Calculated properties

Crystal & Functional & Calculated least direct gap [eV] \\
\hline
wurtzstannite Cu$_{2}$ZnSnS$_{4}$ & r2SCAN & 0.39 \\